{"compound": "lanthanum and niobium co-doped HfO2, monoclinic P21/c polymorph, 6.25% and 6.25% of cation sites respectively", "system": "clamped to the polar phase's (001) plane at -2% biaxial strain, in its own lowest orientation, one quasi-random Hf28La2Nb2O64 cell", "method": "GGA-PBEsol", "remark": "not checked against measurements", "shortest pseudocubic lattice parameter [angstrom]": 4.955, "pseudocubic lattice parameter b_pc, with a_pc ≤ b_pc ≤ c_pc [angstrom]": 5.147, "long-axis lattice parameter of the pseudocubic cell [angstrom]": 5.392}
{"compound": "Pbca-phase HfO2:Y (Y on 6.25% of cation sites) with compensating vacancies on 1.56% and further uncompensated vacancies on 3.12% of O sites", "system": "stress-free, one quasi-random Hf30Y2O61 cell", "method": "GGA-PBEsol", "remark": "not checked against measurements", "shortest pseudocubic lattice parameter [angstrom]": 5.021, "pseudocubic lattice parameter b_pc, with a_pc ≤ b_pc ≤ c_pc [angstrom]": 5.044, "long-axis lattice parameter of the pseudocubic cell [angstrom]": 5.232}
{"compound": "Yb-doped monoclinic HfO2 (P21/c) with Yb on 18.8% of cation sites and charge-compensating vacancies on 4.69% of O sites", "system": "stress-free, one quasi-random Hf26Yb6O61 cell", "method": "r²SCAN+rVV10", "remark": "not checked against measurements", "shortest pseudocubic lattice parameter [angstrom]": 5.157, "pseudocubic lattice parameter b_pc, with a_pc ≤ b_pc ≤ c_pc [angstrom]": 5.188, "long-axis lattice parameter of the pseudocubic cell [angstrom]": 5.301}
{"compound": "Sn-doped monoclinic ZrO2 (P21/c) with 25% of cation sites substituted", "system": "stress-free, one quasi-random Zr24Sn8O64 cell", "method": "r2SCAN meta-GGA", "remark": "not checked against measurements", "shortest pseudocubic lattice parameter [angstrom]": 5.123, "pseudocubic lattice parameter b_pc, with a_pc ≤ b_pc ≤ c_pc [angstrom]": 5.161, "long-axis lattice parameter of the pseudocubic cell [angstrom]": 5.424}
{"compound": "Y-doped monoclinic ZrO2 (P21/c) with Y on 6.25% of cation sites and charge-compensating vacancies on 1.56% of O sites", "system": "clamped to the polar phase's (001) plane at +3% biaxial strain, in its own lowest orientation, one quasi-random Zr30Y2O63 cell", "method": "r²SCAN+rVV10", "remark": "not checked against measurements", "shortest pseudocubic lattice parameter [angstrom]": 5.141, "pseudocubic lattice parameter b_pc, with a_pc ≤ b_pc ≤ c_pc [angstrom]": 5.229, "long-axis lattice parameter of the pseudocubic cell [angstrom]": 5.439}
{"compound": "monoclinic (P21/c) ZrO2 with In on 6.25% of the cation sites and Ta on 6.25% of the cation sites", "system": "stress-free, one quasi-random Zr28In2Ta2O64 cell", "method": "r²SCAN+rVV10", "remark": "not checked against measurements", "shortest pseudocubic lattice parameter [angstrom]": 5.120, "pseudocubic lattice parameter b_pc, with a_pc ≤ b_pc ≤ c_pc [angstrom]": 5.224, "long-axis lattice parameter of the pseudocubic cell [angstrom]": 5.283}
{"compound": "Sc-doped monoclinic HfO2 (P21/c) with Sc on 12.5% of cation sites and charge-compensating vacancies on 3.12% of O sites", "system": "clamped to the polar phase's (001) plane at -2% biaxial strain, in its own lowest orientation, one quasi-random Hf28Sc4O62 cell", "method": "GGA-PBEsol", "remark": "not checked against measurements", "shortest pseudocubic lattice parameter [angstrom]": 4.927, "pseudocubic lattice parameter b_pc, with a_pc ≤ b_pc ≤ c_pc [angstrom]": 5.098, "long-axis lattice parameter of the pseudocubic cell [angstrom]": 5.351}
{"compound": "non-polar Pbcn phase of HfO2 with 6.25% of the cations replaced by Ti", "system": "clamped to the polar phase's (111) plane at +2% biaxial strain, in its own lowest orientation, one quasi-random Hf30Ti2O64 cell", "method": "r²SCAN+rVV10", "remark": "not checked against measurements", "shortest pseudocubic lattice parameter [angstrom]": 4.973, "pseudocubic lattice parameter b_pc, with a_pc ≤ b_pc ≤ c_pc [angstrom]": 5.151, "long-axis lattice parameter of the pseudocubic cell [angstrom]": 5.531}
{"compound": "m-phase HfO2 with P21/c symmetry", "system": "stress-free", "method": "HSE06 hybrid DFT", "shortest pseudocubic lattice parameter [angstrom]": 5.127, "pseudocubic lattice parameter b_pc, with a_pc ≤ b_pc ≤ c_pc [angstrom]": 5.174, "long-axis lattice parameter of the pseudocubic cell [angstrom]": 5.302}
{"compound": "Ge-doped monoclinic ZrO2 (P21/c) with 6.25% of cation sites substituted", "system": "clamped to the polar phase's (111) plane at -1% biaxial strain, in its own lowest orientation, one quasi-random Zr30Ge2O64 cell", "method": "DFT-LDA", "remark": "not checked against measurements; the monoclinic phase is strongly distorted", "shortest pseudocubic lattice parameter [angstrom]": 5.015, "pseudocubic lattice parameter b_pc, with a_pc ≤ b_pc ≤ c_pc [angstrom]": 5.116, "long-axis lattice parameter of the pseudocubic cell [angstrom]": 5.311}
{"compound": "Al-doped polar orthorhombic Hf0.5Zr0.5O2 (Pca2₁) with Al on 6.25% of cation sites and charge-compensating vacancies on 1.56% of O sites", "system": "clamped to the polar phase's (001) plane at +2% biaxial strain, in its own lowest orientation, one quasi-random Hf15Zr15Al2O63 cell", "method": "r2SCAN meta-GGA", "remark": "not checked against measurements", "shortest pseudocubic lattice parameter [angstrom]": 4.979, "pseudocubic lattice parameter b_pc, with a_pc ≤ b_pc ≤ c_pc [angstrom]": 5.131, "long-axis lattice parameter of the pseudocubic cell [angstrom]": 5.366}
{"compound": "O-deficient monoclinic ZrO2 (P21/c) with 1.56% of O sites vacant and uncompensated", "system": "clamped to the polar phase's (111) plane at 0% biaxial strain, in its own lowest orientation, Zr32O63 cell", "method": "r2SCAN meta-GGA", "remark": "not checked against measurements; the monoclinic phase is strongly distorted", "shortest pseudocubic lattice parameter [angstrom]": 5.103, "pseudocubic lattice parameter b_pc, with a_pc ≤ b_pc ≤ c_pc [angstrom]": 5.208, "long-axis lattice parameter of the pseudocubic cell [angstrom]": 5.425}